With r2SCAN+rVV10, we obtain for tetragonal Ir3Si (101)/hexagonal NbSe2 (0001) a work of separation of 1.63 J/m², a shortest interatomic distance across the interface of 2.42 angstrom and a work function difference (Ir3Si minus NbSe2) of -0.603 eV.
With r2SCAN+rVV10, we obtain for cubic SrMg (111)/orthorhombic TiGe2 (010) a work of separation of 1.68 J/m², a shortest interatomic distance across the interface of 2.63 angstrom and a work function difference (SrMg minus TiGe2) of -1.44 eV.
Calculations on face-centered cubic Ac (111)/hexagonal Ti (0001) with r2SCAN+rVV10 yield a work of separation of 2.57 J/m², a shortest interatomic distance across the interface of 3.09 angstrom and a work function difference (Ac minus Ti) of -1.54 eV.
With r2SCAN+rVV10, we obtain for R-3c Ga2O3(01-12) on P2/c YTaO4(001) a work of separation of 2.65 J/m², a shortest interatomic distance across the interface of 1.83 angstrom and an interfacial dipole of -1.06 eV.
Calculations on bilayer Nb3Br8 with r2SCAN+rVV10 yield a work of separation of 0.223 J/m², a tangential stiffness of 8.50 GPa/nm and an interlayer gap between outermost atomic planes of 3.21 angstrom.
With r2SCAN+rVV10, we obtain for cubic Ca (111)/hexagonal CaIn2P2 (0001), coincidence cell 3 a shortest interatomic distance across the interface of 3.18 angstrom and an interfacial dipole of -1.33 eV.
Calculations on the InOBr/InSe vdW heterojunction with HSE06 with r2SCAN's spin-orbit shift yield a theoretical band gap of InSe of 2.39 eV and a theoretical band gap of InOBr of 3.65 eV.
Calculations on Au (111) in contact with litharge-structured PbO (001) with r2SCAN+rVV10 yield an interfacial spacing d of 2.87 angstrom.
With r2SCAN+rVV10, we obtain for Imma Ca3GeO(110) on P-3m1 La2O3(0001) a work of separation of 1.41 J/m², a shortest interatomic distance across the interface of 2.19 angstrom and an interfacial dipole of 1.43 eV.
Calculations on a face-centered cubic Pd (110)/pyrochlore-type La2Zr2O7 (110) Schottky contact with r2SCAN+rVV10 with HSE06 band edges (remark: this method failed a lab check: a barrier's change between two metals on one substrate) yield a Schottky barrier Φ_n of 2.50 eV and a Schottky barrier Φ_p of 3.04 eV.
Calculations on cubic SrS (100)/cubic InP (100) with r2SCAN+rVV10 yield a work of separation of 0.773 J/m², a shortest interatomic distance across the interface of 2.69 angstrom and an interfacial dipole of -1.38 eV.
Calculations on the interface between Ca0.8Al0.2O1.1 and GaN with r2SCAN with hybrid band edges (remark: a learned potential made the glass; this method failed a lab check: barrier for electrons) yield a conduction-band offset ΔE_c (barrier for electrons) of 1.40 eV.
With r2SCAN, we obtain for Ni2Ir (space group Cmcm) an enthalpy of formation of 0.03 eV per atom.
With r2SCAN+rVV10, we obtain for face-centered cubic Rh (111)/trigonal AgScSe2 (10-12) a shortest interatomic distance across the interface of 2.43 angstrom and an interfacial dipole of 0.704 eV.
With r2SCAN+rVV10 with HSE06 band edges, we obtain for the cubic ZnSe (110)/cubic CaO (100) interface a valence band discontinuity ΔE_v (positive if higher in ZnSe) of 0.555 eV and a conduction band discontinuity ΔE_c (positive if higher in ZnSe) of -2.42 eV.
Calculations on Rh (001) in contact with wurtzite-structured BeO (10−10) with r2SCAN+rVV10 yield an interfacial spacing d of 2.23 angstrom.